DFT results

A surface O atom (bonded to Zr, and to Ti of the adsorbate; 0.8 Å above the adsorbate-free surface's top heavy atom) beside the adsorbed product of the step O-H* + TiCl4 → O-TiCl3* + HCl on ($\bar{1}$11)-oriented monoclinic ZrO$_{2}$ after surface hydroxylation (4.5 × 10¹⁴ OH/cm² in bridging sites) (0.75 nm⁻² coverage) was studied in r2SCAN on r2SCAN+rVV10 geometries (remark: the product may have lower forms), where its Q$_{Bader}$ of O (ground state) equals -1.04 e and its Bader charge on O in the core-hole state, including the charge of the hole equals -0.67 e.
Within r2SCAN on r2SCAN+rVV10 geometries, an O atom (in CHO2; bonded to C, and to 2 Y of the surface) of reacted HCOOH (split into CHO2 (on Y) and H (on O)) on fluorinated (111) surface of cubic bixbyite Y$_{2}$O$_{3}$ with 3.1 bridging F atoms per nm² (0.52 nm⁻² coverage) (remark: other products may be lower) is found to have a Q$_{Bader}$ of O (ground state) of -1.32 e, a Bader charge on O in the core-hole state, including the charge of the hole of -0.75 e and an adsorbate Bader electron gain in the core-hole state (overstates charge transfer) of 0.15.
Within DFT-r2SCAN, an O atom (bonded to 2 Hf at 2.10 to 2.25 Å and 2 W at 2.14 to 2.28 Å; 2.9 Å from the defect's centre; 1.7 Å into the amorphous HfO2 from the electrode's outer plane) at interstitial H (1.2 Å outside the electrode's outer plane) in a stack of W(110)/a-HfO$_{2}$/W(110) (+6.2 O/nm²) (remark: one small model of the interface; the stack has a lower, rebuilt form) is found to have a topological (Bader) charge of O in the ground state of -1.31 e and a core-hole-induced increase in on-site electron occupation for bands within about 1 eV of E$_{F}$ of -0.01.
A surface O atom (bonded to 2 Ti, and to Si of the adsorbate; 0.2 Å above the adsorbate-free surface's top heavy atom) beside the adsorbed product of the step Si2Cl6 → SiCl3* + SiCl3* (SiCl3 = trichlorosilyl) on clean rutile-TiO$_{2}$(110) slab (0.87 nm⁻² coverage) was studied in r2SCAN on r2SCAN+rVV10 geometries (remark: the product may have lower forms), where its Q$_{Bader}$ of O (ground state) equals -1.48 e and its Bader charge on O in the core-hole state, including the charge of the hole equals -0.88 e.
Within r2SCAN on r2SCAN+rVV10 geometries, an O atom (bonded to O, and to Pt of the surface) of intact adsorbed O2 on bare (111)-oriented platinum surface (0.94 nm⁻² coverage) is found to have a Q$_{Bader}$ of O (ground state) of -0.31 e, a Bader charge on O in the core-hole state, including the charge of the hole of -0.26 e and an adsorbate Bader electron gain in the core-hole state (overstates charge transfer) of 0.86.
Ga on In's site next to Si on In's site in bixbyite In2O3 (Ia-3) (charge +1, on the In site with 6 O at 2.13 to 2.23 Å, atom: O with 1 Si at 1.69 Å and 3 In at 2.37 to 2.50 Å, 1.7 Å from the defect) was studied in DFT-r2SCAN, where its QTAIM atomic charge of O in the ground state equals -1.50 e and its Bader charge difference Δq of O (defective minus pristine crystal) equals -0.21 e.
A Ga atom occupying a Si lattice site paired with Cu at an interstitial site in alpha-quartz SiO$_{2}$ (No. 154) (q = 0) was studied in DFT-r2SCAN, where its mean QTAIM charge q(O) of 2 atoms 1.4 Å from the centre of the defect equals -1.48 e, its q$_{Bader}$(O) for one atom 2.7 Å from the defect center equals -1.48 e, its q$_{Bader}$(Si) for one atom 2.7 Å from the defect center equals 3.25 e, its q$_{Bader}$(Si) for one atom 2.8 Å from the defect center equals 3.25 e, its q$_{Bader}$(O) for one atom 2.9 Å from the defect center equals -1.48 e and its q$_{Bader}$(O) for one atom 3.3 Å from the defect center equals -1.60 e.
Within DFT-r2SCAN, a Nb atom occupying a Hf lattice site paired with a missing Hf atom in monoclinic HfO$_{2}$ (No. 14) (charge -3, atom: O with 2 Hf at 1.93 to 2.00 Å, 2.1 Å from the defect) is found to have a QTAIM atomic charge of O in the ground state of -1.20 e and a Bader charge difference Δq of O (defective minus pristine crystal) of 0.09 e.